At the DFT-LDA level, polar orthorhombic (Pca21) HfO2 with Al on 6.25% of the cation sites and compensating vacancies on 1.56% of the O sites ((111) film at -2% biaxial strain, one quasi-random Hf30Al2O63 cell, uniform polarization reversal with oxygen crossing the cation planes, through Pbcm) (remark: the same calculation in r2SCAN+rVV10 missed its lab check; the polar phase is strongly distorted; real films switch at far lower fields) shows an intrinsic coercive field for forward switching, from the steepest slope of the energy path of 18.2 MV/cm and an intrinsic coercive field from the maximum slope of the switching path, backward of 15.2 MV/cm. According to HSE06 hybrid DFT, a strontium substitutional on zinc (Sr_{Zn}) in zinc monoxide (using elemental reference phases for the atomic chemical potentials) (remark: not checked against measurements) has a defect formation enthalpy with the Fermi energy at midgap of -1.45 eV, a ground-state defect charge for EF − EV = Eg/2 of 0.00 e and a ΔEf(q = 0) with the Fermi energy at the VBM of -1.45 eV. According to ωB97M-V//ωB97X-D3(BJ), gaseous InMe(NHtBu) (name: (tert-butylamido)(methyl)indium) has an In 5p component of the MO emptied upon vertical ionization of 37 %, an In 5s component of the MO emptied upon vertical ionization of 30 %, a C 2p component of the MO emptied upon vertical ionization of 16 %, a N 2p component of the MO emptied upon vertical ionization of 4 %, an ionized-orbital character not attributable to occupied free-atom shells (vertical ionization) of 6 % and a r_rms of the orbital vacated on vertical ionisation of 2.0 Å. At the r2SCAN ΔSCF on r2SCAN+rVV10 geometries level, a C atom (in C3H9Si; bonded to 3 H and Si; one of 3 alike) of reacted SiHMe3 (split into C3H9Si (on O) and H (on Mo)) on Mo(110)-(2×1) with 0.5 ML of O in threefold hollow sites (coverage 0.89 × 10¹⁴ cm⁻²) (remark: its lab check passed, but had no case like this; other products may be lower) shows a C 1s binding energy (referenced to the Fermi level, calibrated to one measured line) of 284.10 eV. At the r2SCAN+rVV10 level, a 3-atom Ir cluster on the bare α-Al2O3(0001) surface (energetically best mounded or standing shape) shows a shortest Ir-Ir distance in the cluster of 2.33 Å, a minimum distance to surface O atoms of 2.07 Å, a Q_Bader of the cluster of -0.32 e, a cluster net spin magnetic moment from Hirshfeld analysis of 2.9 μ_B and an adhesion energy from a single-point free-cluster reference at the supported geometry (positive if bound) of 4.65 eV. According to HSE06 hybrid DFT, a niobium substitutional on silicon (Nb_{Si}) in β-trisilicon tetranitride (lowest-energy structure taken separately for each charge) (remark: the supercell may bias an open shell's anisotropy; not checked against measurements) has an E_f(strained) − E_f(unstrained) for q = -1 at EF = E_VBM, hydrostatic ΔV/V0 = -1.5% of 284 meV, an E_f(strained) − E_f(unstrained) for q = -1 at EF = E_VBM, hydrostatic ΔV/V0 = +1.5% of -284 meV, a change in defect formation energy at -2% biaxial strain in the (001) plane for charge state -1, with the Fermi level at the VBM of 437 meV, a change in defect formation energy at +2% biaxial strain in the (001) plane for charge state -1, with the Fermi level at the VBM of -494 meV, a strain-induced shift in formation energy for the lowest-energy defect orientation, uniaxial stress along [100], -1% strain, q = -1, EF = E_VBM of 12 meV and a strain-induced shift in formation energy for the lowest-energy defect orientation, uniaxial stress along [100], +1% strain, q = -1, EF = E_VBM of -165 meV. According to r2SCAN meta-GGA, an O atom (bonded to 1 In, 1 Ga and 1 Zn; 2.47 Å from the defect) at interstitial H (charge -1; as H on metal; nearest metals Zn at 1.7 Å, In at 2.0 Å, Ga at 2.4 Å, Zn at 3.0 Å and Ga at 3.1 Å) in amorphous phase of InGaZnO4 (3 K/ps quench) (remark: such values missed their lab check; a learned potential made the glass; usually not the lowest form at this charge) has a C_Q (e²qQ/h) of ¹⁷O of 5.37 MHz and a quadrupole asymmetry parameter η of 0.32. At the PBEsol on HSE06 geometries level, the aluminum–gold complex (Al_{Si}–Au_{Si}) in elemental silicon (charge -1, spin 1/2, about Cs symmetry, nucleus: Si with 3 Si at 2.32 to 2.36 Å and 1 Au at 2.36 Å, 4.11 Å from the atom with the most spin) shows a ∫(ρ↑ − ρ↓) dV over the atom's Voronoi cell of 0.013 electrons. According to HSE06-D3(BJ)//r2SCAN+rVV10, the ligand transfer F* + Hacac → acac* + HF, which hands acac to a top Ga atom (originally bonded to 3 F and 2 O) on fluorinated β-Ga2O3(010), θ(F) = 11.6 nm⁻² (in-plane supercell area: 1.37 nm2) (remark: not checked against measurements; the surface is metastable, as it has a lower form) has a pre-reaction adsorption energy, negative for a bound state of -1.88 eV, a ΔE (separated reactants → separated products) of -0.87 eV, an energy of the adsorbed product state with respect to the separated reactants of -1.40 eV, an E_des of the gaseous product of 0.54 eV and an energy change of reaction at infinite separation of reactants and products, using the lowest-energy form of the surface found of -1.08 eV. At the r2SCAN+rVV10//rev-vdW-DF2 level, isomerization of the cyclic adsorbate cyclo[CCCH2CH2CHCCH2CH]* to ring-opened CCH2CH2CHCCH2CHC* on Ir(211) (remark: the same calculation in rev-vdW-DF2 missed its lab check) shows a transition-state energy relative to the adsorbed reactant of 0.89 eV. According to harmonic transition-state theory on optB88-vdW//rev-vdW-DF2, the reaction NH* → H* + N* on Sc/Si-terminated ScSi(010) (axes c < a < b) (remark: the same calculation in rev-vdW-DF2 missed its lab check on barriers; the program warned about an electronic state) has a decadic logarithm of the forward rate coefficient in s⁻¹ at 200 °C of 1.2, a decadic logarithm of the forward rate coefficient in s⁻¹ at 300 °C of 3.4 and a decadic logarithm of the forward rate coefficient in s⁻¹ at 400 °C of 4.9. According to r2SCAN-D4//ωB97X-D3(BJ), the gas-phase protolysis ScCp3 + HCOOH → Sc(HCOO)Cp2 + CpH (remark: the same calculation in ωB97M-V missed its lab check on activation energies) has an enthalpy barrier at 298 K with respect to the free reactants on the singlet potential energy surface of -73.1 kJ mol⁻¹. At the r2SCAN+rVV10 level, the reaction O-H* + HfCp2Me2 → O-Hf(C5H5)2Me* + CH4 (HfCp2Me2 = bis(cyclopentadienyl)dimethylhafnium) at a full inhibitor layer of bis(dimethylamino)dimethylsilane (bound by SiMe2(NMe2)2 + H* → SiC4H12N* + C2H7N; 1.7 per nm²), less one molecule per cell, on a-HfO2 with a surface OH coverage of 6.7 per nm² (1.19 nm² periodic slab model) (remark: not checked against measurements; one patch of a glass that a learned potential made) shows an apparent barrier (transition state vs. separated reactants) of -0.11 eV, an ETS − EIS, with the adsorbed state as initial state (IS) of 1.06 eV, a ΔETS = ETS(with inhibitor) − ETS(without inhibitor), best site on each surface of 0.33 eV, a reaction energy from the separated reactants to the adsorbed products of -2.38 eV and a reaction energy between isolated reactants and isolated products of -2.14 eV. At the r2SCAN meta-GGA level, an O atom (bonded to 2 In and 2 Zn at 1.99 to 2.12 Å) in amorphous 1:1:2 indium-gallium-zinc oxide (defect-free, melt-quenched sample 6) (remark: such values missed their lab check; a learned potential made the glass) shows a C_Q (e²qQ/h) of ¹⁷O of -1.18 MHz and a quadrupole asymmetry parameter η of 0.61. At the r2SCAN+rVV10 level, one Mo atom on free-standing monolayer 1H-MoS2 with a 21.8° tilt boundary of pentagons and heptagons, with Mo-Mo bonds (where it lands, in a periodic sheet of 120 atoms) (remark: the cell has a second, opposite boundary) shows an ε_HOMO relative to E_vac on the atom's side of -5.37 eV and an absolute LUMO level on the vacuum scale, atom side of -5.13 eV. According to r2SCAN meta-GGA, a Ga atom (with a share of the trapped electrons; neighbours O at 1.90, 1.92 and 1.99 Å; nearest metal Ga at 2.48 Å; 3.2 Å from the defect) at interstitial H (charge -1; as a hydroxyl; nearest metals Ga at 2.6 Å, Zn at 2.7 Å, Ga at 3.1 Å, Ga at 3.2 Å and Ga at 3.3 Å) in amorphous gallium zinc oxide with an atomic Ga:Zn ratio of 5:1 (remark: not checked against measurements; a learned potential made the glass; metals trap two of the electrons, and in HSE06 such forms are almost never as stable as charge +1; includes a lasting rearrangement of the glass; without the cell's charged background, about 0.2 eV higher per unit of positive charge; with the core hole its sign may differ) has an initial-state Ga 1s core-level shift (CLS) from the mean Ga binding energy in the defect-free film of 0.12 eV and an initial-state ΔBE(Ga 1s) vs. the same atom without the defect of 0.55 eV. At the r2SCAN ΔSCF on r2SCAN+rVV10 geometries level, a surface Al atom (bonded to 6 Ru and Al, and to O of the adsorbate; 0.1 Å above the adsorbate-free surface's top heavy atom) beside reacted NO (split into N (on Al and Ru) and O (on Al and Ru)) on bare RuAl(110) (coverage 1.00 per nm²) (remark: its lab check passed, but had no case like this; its calibration, in a metal, may not carry over; other products may be lower) shows an Al 2p3/2 binding energy (referenced to the Fermi level, calibrated to one measured line) of 72.10 eV. According to ωB97M-V/SMD//B3LYP-D4, the second transition state in the aqueous oxidation of the Si-H bond of Si-H at a corner of a ten-atom cage cut from silicon and capped with H, as on a (111) face (a cluster model of silicon) by H2O2 (3 further explicit waters, etchant at 1 mol/L, multistep oxidation; at this point: H-O forms, Si-H breaks and O-O breaks) has a bond order (Wiberg) of the Si–H linkage to the departing fragment of 0.70, an intrinsic atomic orbital (IAO) charge on the Si center of 0.36 e and an IAO-derived partial atomic charge on the H being displaced of -0.10 e. According to PBE0-D3(BJ)//ωB97X-D3(BJ), the gas-phase ligand exchange Rh(cod)Cp + AlH3 → RhH(cod) + AlH2Cp (cod: 1,5-cyclooctadiene) (remark: not checked against measurements; one step's saddle wasn't found in DFT) has an enthalpy change at 298 K from the separated reactants to the singlet activated complex of step 1 of 2 of -0.1 kJ mol⁻¹. According to RPBE//rev-vdW-DF2, the (213) surface of tetragonal niobium trialuminide (I4/mmm) (outer planes as cut: Al/Nb/Al/Al at depths of 0.0/0.4/0.7/1.1 Å, axes: 3.8 × 3.8 × 8.6 Å) (remark: not checked against measurements) has a vacuum work function of 4.1 eV. At the optB88-vdW//rev-vdW-DF2 level, the Rh(CH2CHCH2)3* → Rh(CH2CHCH2)2* + CH2CHCH2* reaction on silicon-terminated MnP-type RhSi(011) (axes b < a < c) (remark: the same calculation in rev-vdW-DF2 missed its lab check; no saddle, and the path may rise further) shows an energy of the highest point on the proposed path relative to the adsorbed reactant of 0.26 eV and an E_max(proposed path) − E(gas-phase reactant) of -1.16 eV. According to transition-state theory on rev-vdW-DF2//r2SCAN+rVV10, the reaction HfCp(NMe2)3 → C11H22HfN3* + H* (by C-H scission; HfCp(NMe2)3 = (cyclopentadienyl)tris(dimethylamido)hafnium) at a full inhibitor layer of hexafluoroacetylacetone (enol) (bound by Hhfac → C5HO2F6* + ½ H2; 2.7 per nm²), less one molecule per cell, on bare Cu(111) slab (surface cell area 1.48 nm², p = 10 Pa) (remark: not checked against measurements; an unconfirmed saddle; the inhibitors move aside, over an unknown barrier; with estimated vibrations) has an Arrhenius activation energy referenced to the adsorbed state at 250 °C of 0.42 eV, a lg(k/s⁻¹) for the reaction starting from the adsorbed state, 250 °C of 8.7 and a base-10 logarithm of the reactive sticking coefficient, 250 °C of -2.7. According to r2SCAN+rVV10, a rearranged form of hydroxylated hexagonal La2O3(0001), with OH, after replacing 7.5 OH per nm² by Cl (1.20 nm² cell) (remark: a rebuilt layer, which a real surface needn't reach) has a valence band maximum of the slab's upper half relative to vacuum of -7.56 eV and a conduction band minimum of the slab's upper half relative to vacuum of -3.70 eV. According to ωB97M-V without VV10//ωB97X-D3(BJ), gaseous W(CO)5(PH3) (name: pentacarbonyl(phosphine)tungsten) has a permanent electric dipole moment of 3.69 D.